## triclinic bismuth triazide (Bi(N$_{3}$)$_{3}$) (P$\bar{1}$, triclinic), (010) surface plane
r²SCAN+D4 results
surface formation energy: 0.19 J/m²

## orthorhombic Cu$_{4}$Ga$_{4}$Hf$_{3}$ (Immm, orthorhombic), (121) surface plane
r2SCAN results
surface formation energy: 1.69 J/m²